Fe8TiO14 (space group R3), gap: own, wavelength: 589, thickness: 500; r²SCAN+U with independent particles and r²SCAN+U's gap; spread in the absorption edge across light polarizations 0.01 eV; α at λ = 589 nm 0.00 per μm; photovoltaic efficiency limit for an absorber thickness of 500 nm 12.1 %; IPA optical dielectric constant 6.28